First-principles data

* delafossite AgAlO2 [R-3m], +3% shear strain between [0001] and [11-20]: SG4 lowest optical phonon at the zone centre (negative if imaginary) 95.47 cm⁻¹, mean electronic relative permittivity 5.986, long-wavelength refractive index (mean over directions) 2.446
* tetragonal Ti2ZnIn [P4/mmm, #123]: HSEsol (remark: without LO-TO splitting) highest zone-center phonon frequency 292 cm⁻¹
* trigonal MgZn3Se4 [P3m1, #156]: PET-OMat-S (machine-learned potential) elastic constant C44 19.65 GPa, Poisson's ratio (Hill average) 0.304, longitudinal speed of sound in a polycrystal 4.283 km/s, transverse speed of sound in a polycrystal 2.271 km/s, elastic Debye temperature 260.3 K
* tetragonal NiFeS2 [P-4m2, #115]: rVV10 net magnetic moment 0.00 μB per atom
* trigonal TeP2O6F2 [P-3, #147]: DD-r²SCANH calculated smallest direct gap 6.890 eV
* tetragonal SrMgAgSn2 [I-4m2, #119]: GGA-PBEsol resistivity at 300 K 14.1 μΩ cm
* CsRb3HFBr2 [Pm]: r2SCAN meta-GGA static dielectric constant 6.9
* RuIn3 [P42/mnm]: HISS volume 22.0 Å³ per atom
* hexagonal NaIrTe2 [P6_3/mmc, #194], +0.75% biaxial strain in the (0001) plane: HSE06 hybrid DFT strain normal to the (0001) plane -0.655 %
* monoclinic GaAlB2As3P [Pm, #6]: r2SCAN meta-GGA (remark: doubtful) mean electron effective mass 0.34 electron masses
* CaZn3O4 [P-4m2]: GGA-PBEsol (remark: without LO-TO splitting) highest zone-center phonon frequency 544 cm⁻¹
* orthorhombic Be2HgZnTe4 [Pmm2, #25]: GGA-PBEsol transverse speed of sound in a polycrystal 2.049 km/s, elastic Debye temperature 228.8 K